Compound & Symmetry & System & Method & Remark & Highest phonon wavenumber at q = 0 (without LO–TO splitting) [1/cm] \\
\hline
Ba2AuO2Cl & R-3m & (11-20) biaxial strain, ε = +1% & r2SCAN meta-GGA & without LO-TO splitting & 584 \\
sodium lutetium sulfide & R-3m & +3% biaxial (0001) strain at constant perpendicular cell length & DFT (PBEsol) & without LO-TO splitting & 265 \\
ordered In0.75Al0.25As & Pm & same cell size and shape as In3AlSb4 & r2SCAN meta-GGA & without LO-TO splitting & 248 \\
Nb4N5 & I4/m & [100] axis strained uniaxially by +0.75% & MACE-MPA-0 (machine-learned potential) & without LO-TO splitting & 508 \\
Sc2Ni2Ga & Immm & same cell size and shape as Sc2Ni2Si & r2SCAN meta-GGA & without LO-TO splitting & 295 \\
Mo6Mn4CoPd & I4/mmm & same cell size and shape as V6Mn4CoPd & r2SCAN meta-GGA & doubtful: the cells may be in different spin or electronic states, so their differences needn't come from the stated change; without LO-TO splitting & 263 \\
TiCrRu5Ir & Amm2 & at 12 GPa & r2SCAN meta-GGA & without LO-TO splitting & 265 \\
Hf2SnS2Se4 & P3m1 & [11-20] axis strained uniaxially by +2% & r2SCAN+D3(BJ) & without LO-TO splitting & 326 \\